DFT results

| Formula | Symmetry | Functional | Result |
|---|---|---|---|
| rhombohedral Sc$_{3}$MgRh$_{4}$ | R-3m | DFT (r2SCAN) | Sc 3d partial density of states at the Fermi level per eV per Sc atom 0.35; Rh 4d partial density of states at the Fermi level per eV per Rh atom 0.12 |
| MgRu2B2 | P4/mbm | DFT (r2SCAN) | Mg-site V$_{zz}$ 0.08 ×10²¹ V/m²; (V$_{xx}$ − V$_{yy}$)/V$_{zz}$ at the Mg site 0.00; absolute value of the nuclear quadrupole coupling constant of magnesium 0.362 MHz; position of the highest-frequency peak in the magnesium NQR spectrum 0.109 MHz; Ru-site V$_{zz}$ 3.96 ×10²¹ V/m²; (V$_{xx}$ − V$_{yy}$)/V$_{zz}$ at the Ru site 0.09 |
| F6RuSr | P-1 | DFT (r2SCAN) | CBM effective mass 38.00 m₀ |
| tetragonal YPtAl$_{5}$ | P4/mmm | DFT (r2SCAN) | ΔE$_{f}$ -0.67 eV atom⁻¹ |
| vacancy-ordered double perovskite Cs$_{2}$PtI$_{6}$ | - | r2SCAN+rVV10 | shear modulus 7.9 GPa; Young's modulus E 20.2 GPa; transverse contraction ratio 0.27; density 5.58 g/cm^3; bulk modulus 14.5 GPa; Ranganathan–Ostoja-Starzewski anisotropy index 0.72 |
| orthorhombic Ca$_{3}$Au$_{2}$Ga$_{9}$ | Immm | DFT (r2SCAN) | DOS at the Fermi level (SOC included) 0.24 per eV per atom |
| tetragonal MnFe$_{2}$SnN | P4/mmm | DFT (r2SCAN) | magnetization M 0.34 μB per atom |
| orthorhombic GdPS | Pnma | DFT (r2SCAN) | B/G 1.54; longitudinal sound velocity v$_{L}$ 5.10 km s⁻¹; speed of sound (transverse waves) 3.01 km s⁻¹; average speed of sound 3.33 km s⁻¹; Debye characteristic temperature 362 K; κ$_{ph}$,min 0.82 W/(m·K) |
| monoclinic Ni$_{5}$Pd$_{2}$Pt$_{5}$ | C2/m | DFT (r2SCAN) | magnetization 0.52 T; spin polarization at the Fermi level -67 % |
| La2Cu5Ga | Cmcm | DFT (r2SCAN) | reflectivity (450 nm) 52 %; reflectivity (550 nm) 53 %; reflectivity (633 nm) 62 %; reflectivity (650 nm) 64 % |
| trigonal CdMnPoO$_{6}$ | P-31c | DFT (r2SCAN) | energy offset ΔE to the next same-spin valence band 0.06 eV |
| monoclinic Li$_{4}$BeO$_{3}$ | Cc | DFT (r2SCAN) | convex hull distance ΔE$_{hull}$ 29 meV atom⁻¹; energy of cohesion 4.54 eV atom⁻¹; density 2.05 g/cm^3 |